First-principles data

Task: estimate the HSE06 result for EuRu4P12 in Im-3.
Answer: total magnetic moment per atom 0.4 μB/atom
Experimentally, EuRu4P12 (Im-3) has a saturation moment per atom of 0.35 μB (filled skutterudite, single crystal, 2 K, near saturation at 0.3 T).

Task: estimate the LDA result for monoclinic Cd1 O7 V2 Zn1 in C2, monoclinic (biaxially strained by +1.5% in the (001) plane).
Answer: cell volume per atom 13 Å3/atom

Q: What does PBE give for monoclinic zirconia in P21/c, monoclinic (biaxially strained by -1.6% in the (100) plane)?
A: The electron band mass is 1.97 m_e.

Q: What does r2SCAN give for rock-salt barium selenide?
A: The VRH Poisson's ratio is 0.250, the longitudinal acoustic velocity (polycrystalline average) is 3.754 km/s, the transverse acoustic velocity v_T in polycrystalline form is 2.166 km/s and the Debye characteristic temperature from elastic data is 215.5 K.

Task: estimate the PBE result for hexagonal Li9 Sn4 in P63/mmc, hexagonal (+1.6% (0001) biaxial strain, out-of-plane dimension fixed).
Answer: average nearest-neighbor distance ⟨d_NN⟩ 2.823 Å, shortest bond length from Sn to its first coordination sphere 2.695 Å and maximum first-shell bond length around tin 3.391 Å

Task: estimate the PBE result for β-yttrium disilicate (uniaxial strain ε = +0.5% along [010]).
Answer: calculated bandgap energy 4.9 eV

Task: estimate the GLLB-SC result for rutile-type calcium bromide.
Answer: electron band mass 0.37 m_e

Q: What does PBE give for inverse perovskite Sc3InN (biaxially strained by +0.5% in the (001) plane)?
A: The crystallographic density D_x is 4.864 g cm⁻³, the average nearest-neighbor distance ⟨d_NN⟩ is 2.424 Å, the shortest bond length from Sc to its first coordination sphere is 2.230 Å, the maximum first-shell bond length around scandium is 2.246 Å and the ε_⊥ (normal to the (001) plane) is -0.248 %.